1. Ti<sub>2</sub>Ga<sub>2</sub>La<sub>8</sub>O<sub>19</sub> [Pm]: HSE06 calculated least direct gap 4.29 eV, calculated band gap with spin-orbit coupling 4.05 eV, density 5.57 g/cm³, energy above competing phases 53 meV/atom